At the HSE06 level, a defect pair of a Li-on-Ga substitution and an O-on-N substitution in wurtzite GaN (spin-1 center in the +1 charge state, symmetry close to C1) shows a net spin on all the Ga atoms of -0.04 electrons, a net spin on all the Li atoms of 0.07 electrons, a net spin on all the N atoms of 1.97 electrons and a net spin on all the O atoms of 0.01 electrons.
At the DD-PBE0 on HSE06 geometries level, W on Ga's site in β-Ga2O3 [C2/m] (charge +1, spin 1, on the Ga site with 6 O at a mean 2.00 Å, about C1 symmetry) shows a net spin on all the Ga atoms of 0.07 electrons, a net spin on all the O atoms of 0.41 electrons and a net spin on all the W atoms of 1.53 electrons.
According to PBEsol on HSE06 geometries, a Ga antisite on the P site in 3C-GaP (q = +1, S = 3/2, approximately T_d symmetry) (remark: the ground state is unsure) has a net spin on all the Ga atoms of 1.84 electrons and a net spin on all the P atoms of 1.16 electrons.